DFT results

When HgCuTl₂Br₆ (C2/m) is calculated with r2SCAN+rVV10, the effective mass of electrons is 6.90 m0.

We ran r2SCAN+U+rVV10 on MgCoO₂H₂Cl₂ (P3m1) and found that its effective mass of electrons is 36.00 m0.

We ran r2SCAN+rVV10 on Er₂DyLi₃Te₆ (C2/m) and found that its effective mass of electrons is 0.39 m0.

We ran r2SCAN+rVV10 on Na3Ce2ScSe6 (C2/m) and found that its effective mass of electrons is 0.92 m0.

We ran r2SCAN+U on MnLi₄F₇ (P1̄) and found that its effective mass of electrons is 11.00 m0.

We ran DFT (r2SCAN) on Li₆SeO₆ (R3̄) and found that its effective mass of electrons is 0.70 m0.

When KNpCl5 (C2/c) is calculated with r2SCAN+rVV10, the effective mass of electrons is 50.00 m0.

When InCuRbF₆ (Imma) is calculated with DFT (r2SCAN), the effective mass of electrons is 7.70 m0.

We ran r2SCAN+rVV10 on Bi₂AuCs₅ (R3̄m) and found that its effective mass of electrons is 0.21 m0.

When FeSrSi₄O₁₀ (P4/ncc) is calculated with r2SCAN+U, the effective mass of electrons is 0.55 m0.

When Fr2PuI6 (Fm-3m) is calculated with r2SCAN+rVV10, the effective mass of electrons is 4.00 m0.

We ran r2SCAN+rVV10 on AlHCl₄ (C2/c) and found that its effective mass of electrons is 1.90 m0.

We ran DFT (r2SCAN) on FeLi₆H₈ (Fm3̄m) and found that its effective mass of electrons is 0.79 m0.

When NbYSrBaO₆ (F4̄3m) is calculated with DFT (r2SCAN), the effective mass of electrons is 0.77 m0.

When KMoS₂O₈ (P3̄) is calculated with r2SCAN+U, the effective mass of electrons is 9.30 m0.

When RbMgPO₄ (magnesium rubidium phosphate) (Pna2₁) is calculated with DFT (r2SCAN), the effective mass of electrons is 0.50 m0.

When BiKGeTe₃ (P3m1) is calculated with r2SCAN+rVV10, the effective mass of electrons is 0.26 m0.

When Sn₂InBr₅ (I4/mcm) is calculated with r2SCAN+rVV10, the effective mass of electrons is 0.46 m0.

When PrScB₂O₆ (R3̄) is calculated with DFT (r2SCAN), the effective mass of electrons is 1.60 m0.

We ran r2SCAN+rVV10 on USrRb₂S₄ (P2/m) and found that its effective mass of electrons is 2.80 m0.

When Bi(HSeO3)(SeO3) (Cmc21) is calculated with r2SCAN+rVV10, the effective mass of electrons is 1.70 m0.

When NaCrBr4 (C2/m) is calculated with r2SCAN+U+rVV10, the effective mass of electrons is 2.00 m0.

We ran r2SCAN+rVV10 on Sn₅SrTe₆ (C2/m) and found that its effective mass of electrons is 0.19 m0.

We ran r2SCAN+rVV10 on C₁₈H₁₆O₄S₂ (P1̄) and found that its effective mass of electrons is 13.00 m0.

When Bi₂LaLi₃S₆ (C2/m) is calculated with DFT (r2SCAN), the effective mass of electrons is 0.71 m0.

When BeLa₃SbS₇ (P6₃) is calculated with DFT (r2SCAN), the effective mass of electrons is 2.30 m0.

When ZnC4N4H2S6 (Pbcn) is calculated with r2SCAN+rVV10, the effective mass of electrons is 2.30 m0.

When Li₂NaAsSe₄ (I4̄2m) is calculated with r2SCAN+rVV10, the effective mass of electrons is 0.51 m0.

We ran DFT (r2SCAN) on KAs4O6(N3) (P6/mmm) and found that its effective mass of electrons is 0.44 m0.

We ran DFT (r2SCAN) on MgSrSi (Pnma) and found that its effective mass of electrons is 0.31 m0.

We ran DFT (r2SCAN) on Pr₂SiO₄CN₂ (P1̄) and found that its effective mass of electrons is 1.60 m0.

We ran r2SCAN+rVV10 on Pb₄O₂SCl₂ (C2/m) and found that its effective mass of electrons is 0.29 m0.